monoclinic CdCuAg4 (C2/m, No. 12) was studied in r2SCAN, where its volume equals 16.8 Å³ per atom.
monoclinic Au2AsPO8 (C2, No. 5) was studied in r2SCAN+D3(BJ), where its lowest optical phonon at the zone centre (negative if imaginary) equals 90.59 cm⁻¹, its mean electronic relative permittivity equals 4.020 and its long-wavelength refractive index (mean over directions) equals 2.005.